DFT results

crystal	case	method	remark	result
amorphous In-Zn mixed oxide with a molar In-to-Zn ratio of 1:3	O atom (bonded to 2 In and 2 Zn at 1.95 to 2.25 Å), defect-free, quenched sample 1	r2SCAN with semicore states	such values missed their lab check; a learned potential made the glass	oxygen-17 quadrupolar coupling C_Q 3.73 MHz
a-InGaZnO (In:Ga:Zn = 10:1:1)	O atom (bonded to 4 In at 2.10 to 2.37 Å), defect-free, quenched sample 1	DFT-r2SCAN	such values missed their lab check; a learned potential made the glass	oxygen-17 quadrupolar coupling C_Q 1.34 MHz; quadrupole asymmetry parameter η 0.79
a-InGaZnO (In:Ga:Zn = 1:1:4)	O atom (bonded to 2 Ga and 2 Zn; to 2 Ga and 1 Zn without the defect; 3.07 Å from the defect) at an O vacancy holding one H (charge -1; as H on metal; the missing O was bonded to 1 In and 3 Zn; nearest metals Ga at 1.5 Å, In at 1.8 Å, Zn at 2.5 Å, Zn at 2.6 Å and Zn at 3.3 Å)	DFT-r2SCAN	such values missed their lab check; a learned potential made the glass; metals trap two of the electrons, and in HSE06 such forms are almost never as stable as charge +1	oxygen-17 quadrupolar coupling C_Q -2.97 MHz; quadrupole asymmetry parameter η 0.34
amorphous InGaZnO4	O atom (bonded to 1 In and 2 Ga; 2.74 Å from the defect) at an O vacancy (charge 0; the missing O was bonded to 1 In and 2 Ga; nearest metals Ga at 1.9 Å, In at 2.2 Å, Ga at 3.0 Å, In at 3.0 Å and Zn at 3.5 Å)	HSE06 on r2SCAN geometries	such values missed their lab check; a learned potential made the glass; includes a lasting rearrangement of the glass	oxygen-17 quadrupolar coupling C_Q 5.21 MHz
amorphous In-Ga-Zn oxide (In:Ga:Zn = 1:3:2)	O atom (neighbours Ga at 1.86 Å (which has 4 O), Ga at 1.88 Å (4 O), Zn at 1.95 Å (4 O); 2.41 Å from the defect) at an O vacancy holding one H (charge +1; as H on metal; the missing O was bonded to 2 In, 1 Ga and 1 Zn; nearest metals In at 2.1 Å, In at 2.2 Å, Ga at 2.2 Å, Zn at 2.6 Å and Zn at 3.6 Å)	DFT-r2SCAN	such values missed their lab check; a learned potential made the glass	oxygen-17 quadrupolar coupling C_Q 5.49 MHz; quadrupole asymmetry parameter η 0.28